DFT results

With r²SCAN, we obtain for an O atom (bonded to 2 In and 1 Ga; 3.53 Å from the defect) at an O vacancy holding one H (charge -1; as H on metal; the missing O was bonded to 3 In; nearest metals In at 1.4 Å, In at 2.2 Å, In at 2.6 Å, In at 3.6 Å and Ga at 3.8 Å) in amorphous multicomponent oxide with In, Ga and Zn cations in a mole ratio of 4:1:1 (remark: not checked against measurements; a learned potential made the glass; metals trap two of the electrons, and in HSE06 such forms are almost never as stable as charge +1; includes a lasting rearrangement of the glass; without the cell's charged background, about 0.2 eV higher per unit of positive charge; with the core hole its sign may differ) an initial-state O 1s core-level binding energy shift relative to the O average in the defect-free film of 0.04 eV and an initial-state ΔBE(O 1s) vs. the same atom without the defect of -0.12 eV.
With r²SCAN, we obtain for an O atom (bonded to 2 Ga; 2.79 Å from the defect) at an O vacancy holding one H (charge -1; as H on metal; the missing O was bonded to 2 In, 1 Ga and 1 Zn; nearest metals In at 2.1 Å, Zn at 2.1 Å, Ga at 2.3 Å, In at 2.9 Å and Ga at 3.4 Å) in amorphous multicomponent oxide with In, Ga and Zn cations in a mole ratio of 2:3:1 (remark: not checked against measurements; a learned potential made the glass; it may ionize in a larger cell; metals trap two of the electrons, and in HSE06 such forms are almost never as stable as charge +1; without the cell's charged background, about 0.2 eV higher per unit of positive charge; with the core hole its sign may differ) an initial-state O 1s core-level binding energy shift relative to the O average in the defect-free film of -0.46 eV and an initial-state ΔBE(O 1s) vs. the same atom without the defect of 0.17 eV.